{"formula": "Sc4TiN5", "sg": "I4/mmm", "xc": "linear response in PBEsol", "electron-phonon coupling constant λ": 0.35}
{"formula": "Ti2Mo2C3", "sg": "C2/m", "xc": "linear response in PBEsol", "electron-phonon coupling constant λ": 0.30}
{"formula": "Nd3B2N3", "sg": "Cmmm", "xc": "linear response in r2SCAN", "electron-phonon coupling constant λ": 0.76}
{"formula": "Ti2InC MAX phase", "xc": "linear response in PBEsol", "electron-phonon coupling constant λ": 0.125}